{"formula": "Sn(OMe)4 adsorbed on hydroxylated α-Al2O3(0001), with 15.3 bridging OH per nm²", "case": "coverage 0.73 per nm², intact", "xc": "rev-vdW-DF2//r2SCAN+rVV10", "remark": "not checked against measurements", "adsorption energy, defined as E(adsorbate/surface) − E(surface) − E(free adsorbate) [eV]": -1.83}
{"formula": "reaction AlCpCl2* → AlCpCl* + Cl* on Al-terminated γ-TiAl(110)", "xc": "r2SCAN+rVV10//rev-vdW-DF2", "remark": "the same calculation in rev-vdW-DF2 missed its lab check; the slab's lower magnetic state isn't used; the top lies below the separated reactants or products", "reaction barrier measured from the adsorbed reactant [eV]": 0.17, "transition-state level on the energy profile, with the gas-phase reactant as zero [eV]": -1.85}